acetic acid adsorbed on bare TiN(100), coverage 0.86 per nm², intact by r2SCAN+rVV10 → shortest bond length between an O atom of the adsorbate and an Ti atom of the surface 2.17 Å, shortest H···N hydrogen-bond distance (adsorbate O-H donor) 1.55 Å, maximum change in O–H bond length upon adsorption 0.092 Å, maximum change in C–O bond length upon adsorption -0.050 Å, largest Δd(C-C) on adsorption -0.003 Å
H$_2$O/C54-TiSi$_2$(001), clean surface, molecular adsorption, coverage 0.64 nm⁻² by r2SCAN+rVV10 (remark: the thin slab distorts; the surface is metastable, as it has a lower form) → shortest bond length between an O atom of the adsorbate and an Ti atom of the surface 2.20 Å, maximum change in O–H bond length upon adsorption 0.009 Å
H2O adsorbed on bare Ti(0001), coverage 0.84 per nm², intact by rev-vdW-DF2 (remark: the program warned about an electronic state; at best metastable, as a reacted form is lower in r2SCAN+rVV10) → shortest bond length between an O atom of the adsorbate and an Ti atom of the surface 2.15 Å
O3 adsorbed on hydroxylated anatase TiO2(001), with 4.7 terminal OH per nm², coverage 0.78 per nm², intact by r2SCAN+rVV10 (remark: the real surface's reconstruction is left out) → shortest bond length between an O atom of the adsorbate and an Ti atom of the surface 2.50 Å, largest Δd(O-O) on adsorption 0.010 Å